WRuO5 (space group No. 51), neutral oxygen vacancy (next to 2 O, 1 Ru and 2 W), 28-atom supercell, elemental reference states by DFT (PBEsol) => formation energy E_f 3.78 eV
SnNiCuAg (space group No. 11), neutral copper vacancy, 32-atom supercell, elemental reference states by DFT (r2SCAN) => formation energy E_f -0.01 eV
Cu2In2SiS6 (space group Cc), neutral Si vacancy, 44-atom cell, from the pure elements by r2SCAN+rVV10 => formation energy E_f 3.53 eV
Al9Ag2Ti (space group No. 123), neutral silver vacancy, 48-atom supercell, elemental reference states by OFR2 (remark: doubtful: it includes the strain energy of another functional's geometry) => formation energy E_f 0.15 eV